Crystal; Case; Method; Remark; Result
α-cristobalite SiO2(101) at a hydroxyl coverage of 4.9 nm⁻² (one OH per silanol Si); reaction O-H* + SnCl4 → O-SnCl3* + HCl (first ligand exchange), 1.63 nm² cell; HSE06-D3(BJ)//r2SCAN+rVV10 with a ωB97M-V cluster correction; r2SCAN+rVV10 missed its lab check on barriers; "intrinsic activation energy (adsorbed state to transition state) 0.89 eV; ΔE‡ relative to separated reactants 0.18 eV; Ea,rev (from adsorbed products) 0.39 eV; maximum rise in energy from any state to a later one on the full reaction and desorption profile 0.89 eV"
cubic yttrium sesquioxide; Zn_Y center, on the Y site with 6 O neighbours at a mean 2.28 Å, net spin 1 μB at charge 0 and 0 μB at charge -1; DD-r2SCAN; "the same atoms are lower as another defect; the host also self-traps holes; such barriers missed their lab check, and real ones can be far lower"; Marcus hole-capture barrier, q = -1 0.06 eV